Task: estimate the PBEsol + SOC result for In3Te4 [R-3m].
Answer: resistivity at 300 K (a) 44 μΩ cm and resistivity at 300 K (c) 94 μΩ cm

Q: What does PBEsol + SOC give for Hf3C2N [Immm]?
A: The resistivity at 300 K (a) is 11 μΩ cm, the resistivity at 300 K (b) is 10 μΩ cm and the resistivity at 300 K (c) is 12 μΩ cm.

Q: What does DFT (r2SCAN) give for BaRu2Ge2 (barium ruthenium germanide) [Fddd]?
A: The resistivity at 300 K (a) is 64 μΩ cm, the resistivity at 300 K (b) is 50 μΩ cm and the resistivity at 300 K (c) is 140 μΩ cm.

Task: estimate the PBEsol + SOC result for V4AuGaC2 [P-6m2].
Answer: resistivity at 300 K (a) 15 μΩ cm and resistivity at 300 K (c) 47 μΩ cm

Q: What does DFT (r2SCAN) give for TiNiAs (titanium nickel arsenide) [Pnma]?
A: The resistivity at 300 K (a) is 74 μΩ cm, the resistivity at 300 K (b) is 140 μΩ cm and the resistivity at 300 K (c) is 100 μΩ cm.

Q: What does PBEsol + SOC give for Y2Ga2Te (yttrium gallium telluride) [R-3m]?
A: The resistivity at 300 K (a) is 30 μΩ cm and the resistivity at 300 K (c) is 30 μΩ cm.

Task: estimate the DFT (r2SCAN) result for ZrCuSiAs [P4/nmm].
Answer: resistivity at 300 K (a) 14 μΩ cm and resistivity at 300 K (c) 45 μΩ cm

Q: What does DFT (r2SCAN) give for ErAu3 [Pmmn]?
A: The resistivity at 300 K (a) is 16 μΩ cm, the resistivity at 300 K (b) is 12 μΩ cm and the resistivity at 300 K (c) is 19 μΩ cm.